Computed values

gas-phase reaction WO2(OtBu)2 → WO2(OH)(OtBu) + Me2C=CH2 by PBE0-D3(BJ)//ωB97M-V (remark: not checked against measurements) => activation enthalpy at 298 K (one step) 172.0 kJ/mol
gas-phase reaction WOBr4 + NH3 → WOBr3(NH2) + HBr by ωB97M(2)//ωB97M-V (remark: not checked against measurements; the program warned about an electronic state; the barrier from the reactants' complex may be much higher) => activation enthalpy at 298 K (one step, from separated reactants) 61.1 kJ/mol
gas-phase ligand-exchange reaction WF$_{6}$ + Si$_{2}$H$_{6}$ → WHF$_{5}$ + SiH$_{3}$SiH$_{2}$F by PW6B95-D3(BJ)//ωB97X-D3(BJ) (remark: not checked against measurements) => activation enthalpy at 298 K (from separated reactants, singlet path) 102.4 kJ/mol
the gas-phase reaction MoHCl3(NCMe)2 → MoCl2(NCMe)2 + HCl, NCMe: acetonitrile by r2SCAN-D4//PBE0-D3(BJ) (remark: not checked against measurements; the products need a change of spin) => activation enthalpy at 298 K (one step) 129.6 kJ/mol
gas-phase reaction TeH(OMe) → Te + MeOH by r2SCAN-D4//PBE0-D3(BJ) (remark: not checked against measurements; the products need a change of spin) => activation enthalpy at 298 K (one step) 147.9 kJ/mol
gas-phase reaction SiH3I → SiH2 + HI by ωB97M-V//PBE0-D3(BJ) (remark: this method missed its lab check on main-group barriers; the saddle lies below the separated products) => activation enthalpy at 298 K (one step) 277.3 kJ/mol
gas-phase reaction Li(NMe2) → LiH + MeN=CH2 by ωB97M-V//PBE0-D3(BJ) (remark: not checked against measurements; the saddle lies below the separated products) => activation enthalpy at 298 K (one step) 87.6 kJ/mol, Gibbs energy of activation at 298 K and 1 bar (one step) 85 kJ/mol, Gibbs energy of activation at 500 K and 1 bar (one step) 83 kJ/mol, Gibbs energy of activation at 700 K and 1 bar (one step) 80 kJ/mol
gas-phase reaction InCp + H2O → In(OH) + CpH by r2SCAN-D4//PBE0-D3(BJ) (remark: not checked against measurements; the saddle lies below the separated products; the barrier from the reactants' complex may be much higher) => activation enthalpy at 298 K (one step, from separated reactants) 45.7 kJ/mol
gas-phase reaction WO2Cl2 + H2 → WO2HCl + HCl by ωB97M(2)//PBE0-D3(BJ) (remark: not checked against measurements) => activation enthalpy at 298 K (one step, from separated reactants) 147.1 kJ/mol
gas-phase reaction Si2H6 + HF → SiH2(SiH3)F + H2 by PBE0-D3(BJ) (remark: not checked against measurements; the barrier from the reactants' complex may be much higher) => activation enthalpy at 298 K (one step, from separated reactants) 123.9 kJ/mol, activation entropy at 298 K and 1 bar (one step, from separated reactants) -117 J/(mol K)
gas-phase ligand-exchange reaction SiHCl$_{3}$ + SiH$_{2}$Cl$_{2}$ → SiCl$_{4}$ + SiH$_{3}$Cl by ωB97M-V//ωB97X-D3(BJ) (remark: not checked against measurements) => activation enthalpy at 298 K (from separated reactants, singlet path) 186.5 kJ/mol
gas-phase reaction IrF5 + NH3 → IrF4(NH2) + HF by r2SCAN-D4//PBE0-D3(BJ) (remark: not checked against measurements; the saddle lies below the separated products; the reactants first form a complex; the products need a change of spin; the barrier from the reactants' complex may be much higher) => activation enthalpy at 298 K (one step, from separated reactants) -117.9 kJ/mol
the gas-phase protolysis Al(CH3)2Cl + HCOOH → Al(HCOO)(CH3)2 + HCl by ωB97M-V//ωB97X-D3(BJ) (remark: this method missed its lab check on activation energies) => activation enthalpy at 298 K (from separated reactants, singlet path) -21.8 kJ/mol
gas-phase reaction HfCl4 + Si(OH)2(OSiH3)2 → Hf(OSi(OH)(OSiH3)2)Cl3 + HCl, second reactant: a molecular model of a geminal silanol; surface modeled: silica by PW6B95-D3(BJ)//ωB97X-D3(BJ) (remark: not checked against measurements; the saddle lies below the separated products; another of the model's groups binds in the highest saddle, which may lie too low) => activation enthalpy at 298 K (from separated reactants, singlet path) -27.8 kJ/mol
gas-phase reaction Ag(NEt2) → Ag(NHEt) + C2H4 by ωB97M(2)//PBE0-D3(BJ) (remark: not checked against measurements; the program warned about an electronic state) => activation enthalpy at 298 K (one step) 220.6 kJ/mol
gas-phase reaction Se(vinyl)2 → SeH(vinyl) + C2H2 by r2SCAN-D4//ωB97M-V (remark: not checked against measurements) => activation enthalpy at 298 K (one step) 301.4 kJ/mol